Calculated properties

Q: What does r²SCAN give for In$_{7}$Ni$_{5}$Ca in No. 44?
A: The real dielectric function ε$_{1}$(633 nm) is 1.1 and the dielectric loss factor ε″ at 633 nm wavelength is 16.

Q: What does r²SCAN give for Cu$_{2}$Ni$_{3}$Sc$_{4}$ in No. 12?
A: The real dielectric function ε$_{1}$(633 nm) is -1.1 and the dielectric loss factor ε″ at 633 nm wavelength is 15.

Q: What does r²SCAN give for SnPt$_{2}$Tm in No. 194?
A: The real dielectric function ε$_{1}$(633 nm) is -4.3 and the dielectric loss factor ε″ at 633 nm wavelength is 13.

Q: What does r²SCAN give for ZnAuRhTa in No. 99?
A: The real dielectric function ε$_{1}$(633 nm) is -6.4 and the dielectric loss factor ε″ at 633 nm wavelength is 20.